ScHf₂Zr₅ in #139
functional: r²SCAN
D(E_F): 1.44 per eV per atom